Pd2ZrTe4 in Cmcm
functional: r2SCAN
interband ε2 at 3 eV: 12
interband ε2 at 5 eV: 5.6

Nb6RhSn in Pm-3
functional: r2SCAN
interband ε2 at 0.5 eV: 113
interband ε2 at 0.75 eV: 58
interband ε2 at 1 eV: 57
interband ε2 at 1.25 eV: 62
interband ε2 at 1.5 eV: 57
interband ε2 at 2 eV: 33